Calculated properties

tetragonal Pt2CrAl (P4/mmm) by r²SCAN => mean Pt Bader volume 21.2 Å^3, mean Cr Bader volume 10.1 Å^3, mean Al Bader volume 5.9 Å^3
orthorhombic Y2Cr3O12 (Pba2) by r²SCAN => mean Y Bader volume 12.6 Å^3, mean Cr Bader volume 7.2 Å^3, mean O Bader volume 16.7 Å^3
BaIn7 (P4/mmm) by r²SCAN => mean Ba Bader volume 30.9 Å^3, mean In Bader volume 29.6 Å^3
monoclinic Ca8Ni2Zn (Cm) by r²SCAN => mean Ca Bader volume 20.5 Å^3, mean Ni Bader volume 56.4 Å^3, mean Zn Bader volume 58.8 Å^3
monoclinic Ca2Au7Zn2 (C2/m) by r²SCAN => mean Ca Bader volume 14.1 Å^3, mean Au Bader volume 24.0 Å^3, mean Zn Bader volume 14.7 Å^3
monoclinic KAc2TaO6 (C2/m) by r²SCAN => mean K Bader volume 19.0 Å^3, mean Ac Bader volume 21.9 Å^3, mean Ta Bader volume 10.8 Å^3, mean O Bader volume 16.0 Å^3
Ba2Mg4AgGe3 (P-4m2) by r²SCAN => mean Ba Bader volume 28.6 Å^3, mean Mg Bader volume 7.8 Å^3, mean Ag Bader volume 31.8 Å^3, mean Ge Bader volume 43.6 Å^3
monoclinic NbSb3O8 (Pc) by r²SCAN => mean Nb Bader volume 9.0 Å^3, mean Sb Bader volume 15.1 Å^3, mean O Bader volume 13.2 Å^3
hexagonal LaYPd4Ge2 (P-6m2) by r²SCAN => mean La Bader volume 21.5 Å^3, mean Y Bader volume 14.9 Å^3, mean Pd Bader volume 20.4 Å^3, mean Ge Bader volume 19.3 Å^3
Fr2LiAcBr6 (Fm-3m) by r2SCAN+rVV10 => mean Fr Bader volume 45.6 Å^3, mean Li Bader volume 3.8 Å^3, mean Ac Bader volume 24.5 Å^3, mean Br Bader volume 41.6 Å^3
orthorhombic InSn2S3 (Immm) by r²SCAN => mean In Bader volume 20.4 Å^3, mean Sn Bader volume 21.9 Å^3, mean S Bader volume 26.3 Å^3
orthorhombic Au4In3Si (Pmm2) by r²SCAN => mean Au Bader volume 22.7 Å^3, mean In Bader volume 18.0 Å^3, mean Si Bader volume 16.0 Å^3